Formula; Symmetry; Case; Functional; Result
TeO3; R-3c; -1.6% uniaxial strain along [0001]; TPSSh; calculated minimum direct band gap 2.586 eV
PbSrPBr; R3m, No. 160; -; DD-r²SCANH; calculated minimum direct band gap 2.278 eV
HfZrMoTiO₈; P222, No. 16; -0.8% [010] uniaxial strain; PBEsol+DMFT; "highest long-lived on-site d-electron moment in the paramagnetic (PM) phase 1.779 μB; largest instantaneous d-electron local moment 2.135 μB"
CoRu2Ag; P4/mmm; -; DFT (PBEsol); "ρ_calc 11.50 g/cm^3; mean nearest-neighbour distance 2.546 Å; lattice constant a 2.618 Å; unit cell dimension c 7.772 Å; ⟨d⟩ from the Ag site to its 12 NNs 2.777 Å"